trigonal Si₃C in P3m1 was studied in DFT-r2SCAN, where its lattice parameter along the a axis equals 3.405 Å, its lattice parameter c equals 5.864 Å, its ρ_calc equals 2.716 g/cm^3, its average nearest-neighbour interatomic distance equals 2.027 Å and its smallest interatomic separation equals 1.919 Å.
TaHf5CN5 in P3m1 was studied in DFT-r2SCAN, where its lattice parameter along the a axis equals 3.208 Å and its lattice parameter c equals 15.59 Å.
Within DFT-PBE, As on the Te site (site 2 of 5) in rhombohedral Mg₂BeCd₂Te₅ in R3m (dopant: As, 20%) is found to have a lattice parameter along the a axis of 4.381 Å, a lattice parameter c of 56.29 Å, a mean distance between the dopant and its 4 nearest neighbours of 2.687 Å and a ΔV/V (per-atom volumes) of -4.817 %.
monoclinic PdSeS in P2₁/c was studied in DFT-PBEsol, where its lattice parameter along the a axis equals 5.606 Å, its unit cell dimension b equals 5.698 Å, its lattice parameter c equals 7.416 Å, its ρ_calc equals 6.099 g/cm^3, its average nearest-neighbour interatomic distance equals 2.281 Å and its angle β between the conventional lattice vectors a and c equals 91.29 degrees.
Sn on the Ti site (site 1 of 2) in monoclinic ordered Zr₀.₄Ti₀.₆N in C2/m (on 1 of 9 sublattice sites) was studied in DFT-PBE, where its lattice parameter along the a axis equals 10.42 Å, its unit cell dimension b equals 3.142 Å, its lattice parameter c equals 7.696 Å, its mean distance between the dopant and its 6 nearest neighbours equals 2.215 Å and its ΔV/V (per-atom volumes) equals 2.330 %.
Within DFT-PBEsol, C in Fd-3m is found to have a lattice parameter along the a axis of 3.551 Å, a ρ_calc of 3.563 g/cm^3, an average nearest-neighbour interatomic distance of 1.538 Å and an avg. distance from C to its 4 NNs of 1.538 Å. Experimentally, it has a = 3.567 Å (diamond, natural diamond) and a density of 3.5 g/cm³ (diamond, CVD).
Within DFT-PBEsol, Ni on the Co site in tetragonal TiTaRuCo in P4mm (dopant: Ni, 12.5%) is found to have a lattice parameter along the a axis of 3.033 Å, a lattice parameter c of 6.113 Å, a mean distance between the dopant and its 14 nearest neighbours of 2.827 Å and a ΔV/V (per-atom volumes) of -0.201 %.
monoclinic GeBiSbTe₄ in C2/m was studied in rVV10, where its lattice parameter along the a axis equals 7.614 Å, its unit cell dimension b equals 4.396 Å and its lattice parameter c equals 27.91 Å.